DFT results

In₄Al₃P₅Sb₂ (Cm, No. 8)
functional: LDA
calculated widest gap near the Fermi level: 0.316 eV
calculated gap between filled and empty levels: 0.316 eV

ZnGaAsS (R3m)
functional: sX-LDA
calculated smallest direct gap: 1.538 eV

Hg₂Al₃GaSe₄ (Cm, No. 8)
functional: AK13
calculated band gap: 2.33 eV

tetragonal KBH₄, Zn-on-B substitution, 1 in 8
functional: r2SCAN
net spin moment of the cell: 1 μB
largest spin moment on one atom: 0.123 μB

CrPdAu2 (P4/mmm), neutral Pd-on-Cr antisite, 32-atom cell, from the pure elements
functional: r2SCAN
formation energy: 0.24 eV

LaCrAs₂ (R3̄m, No. 166), (112̄0) facet, 6.0 Å film
functional: r2SCAN
surface energy: 1.13 J/m2

HfRuCo2B (P2/m)
functional: r2SCAN
density of states within about 0.4 eV of the Fermi level: 0.362 states/eV per atom
spin polarisation near the Fermi level: -38.44 %
largest spin moment on one atom: 0.763 μB

La₂Ni₄P₃ (I4̄m2, No. 119)
functional: PBEsol
bulk modulus: 143 GPa

Mg₂Sn₂GeO₈ (C2/m, No. 12), (100) facet, 5.0 Å film
functional: HISS
electron affinity: 3.37 eV

SrCaNI (R3m, No. 160), neutral Ca self-interstitial, 28-atom cell, from the pure elements
functional: PBEsol
formation energy: 3.92 eV

Sc6Ru3Ir2 (Immm)
functional: PBEsol
bulk modulus: 138 GPa

Ba₂SrInO (P4/mmm, No. 123), Rb-on-Ba substitution, 1 in 12
functional: PBEsol
density of states within about 0.4 eV of the Fermi level: 0.642 states/eV per atom

HfZr2Ga2 (P4/mbm)
functional: PBEsol
elastic constant C33: 169.4 GPa
elastic constant C44: 97.78 GPa
Poisson's ratio (Hill average): 0.249
longitudinal speed of sound in a polycrystal: 5.105 km/s
transverse speed of sound in a polycrystal: 2.950 km/s
elastic Debye temperature: 364.6 K

RuPt5 (P4/mmm), (110) surface, 7.7 Å film
functional: r²SCAN+SOC
surface energy: 2.24 J/m2

ordered Ga₀.₅In₀.₅As (Pmc2₁, No. 26), (110) facet, 3.6 Å film
functional: optB88-vdW
ionization potential: 5.27 eV

CsVMo₂O₈ (P3̄, No. 147), Nb-on-Mo substitution, 1 in 6
functional: r²SCAN0
remark: doubtful: the result may have an error that comes from the set-up or the analysis
largest spin moment on one atom: 1.344 μB

SnZrBr₆ (C2/m, No. 12), Sb-on-Sn substitution, 1 in 4
functional: r²SCAN+D3(BJ)
net spin moment of the cell: 1 μB
largest spin moment on one atom: 0.481 μB

Ru₃CoRh₂Al₆ (Cmmm, No. 65), Ni-on-Co substitution, 1 in 4
functional: PBEsol
remark: doubtful: it relaxed to a cell whose proportions differ from the given one's by over 8%
density of states within about 0.4 eV of the Fermi level: 0.483 states/eV per atom

BaAu₂AlSn (P4/nmm, No. 129), neutral Sn vacancy, 30-atom cell
functional: r2SCAN
mean outward shift of the defect site's first shell of neighbours: 0.116 Å
largest shift of a host atom: 0.152 Å

Ti₄GaC₂Se (P6̄m2, No. 187)
functional: PET-MAD-S 1.6 (machine-learned potential)
formation energy: -1.04 eV/atom

Ge7S3Se2Te2 (P1), I substituting for Te (site 2 of 2), 1 in 4
functional: vdW-DF3-opt2
remark: doubtful: it includes the strain energy of another functional's geometry
substitution energy: 0.39 eV

Mg₅Si₃ (I4/mcm, No. 140)
functional: N12
density of states within about 0.4 eV of the Fermi level: 0.321 states/eV per atom

WMo₂O₆ (P4₂/mnm, No. 136), (100) facet, 4.9 Å film
functional: PBEsol+DMFT
largest lasting moment of a d shell in the paramagnet: 0.402 μB
largest instantaneous moment of a d shell: 1.672 μB
mass enhancement of the quasiparticles: 1.406

TaSn₃S₆Se₂ (Pm, No. 6), freestanding sheet, 2 layers
functional: r²SCAN+D3(BJ)
density of states within about 0.2 eV of the Fermi level: 0.144 states/eV per atom